1. BeMnO2 in I-42d: TM (remark: not the ground state) enthalpy of formation -1.99 eV atom⁻¹
2. Au2BaBi4 in Cmmm: r2SCAN+D3(BJ) enthalpy of formation -0.32 eV atom⁻¹